Computed values

Crystal  Symmetry  System  Method  Calculated bandgap [eV]
tetragonal Ca1 Cl1 P1 Sr1  P4/mmm  (110) slab, 9.1 Å thick film  rSCAN  1.15